Simulation summary

A (110) slab of AuHfPt<sub>2</sub> (~12 Å thick, outermost Au replaced by Pd) was studied in mBEEF, where its work function equals 4.6 eV.

Within optB88-vdW, the (110) surface plane of GeIrY [Pnma] (t<sub>film</sub> = 7.2 Å) is found to have a work function of 3.6 eV.

Within HISS, a (100) slab of Ge<sub>2</sub>IrLaMg (~12 Å thick, outermost La replaced by Sc) is found to have a work function of 3.9 eV.

Within BEEF-vdW, the (10-10) surface plane of Au<sub>4</sub>CuGa<sub>2</sub>Sr [R-3m] (t<sub>film</sub> = 6.3 Å) is found to have a work function of 4.2 eV.